First-principles data

Compound	Symmetry	Method	Longitudinal sound velocity vl (polycrystalline) [km/s]	Transverse elastic wave velocity in the polycrystal [km/s]	θD from elastic constants [K]
ZrCoAs	F-43m	MACE-MPA-0 (machine-learned potential)	6.413	3.393	442.6